First-principles data

[r2SCAN] B2 YAl: net spin moment = 0.0 μB/atom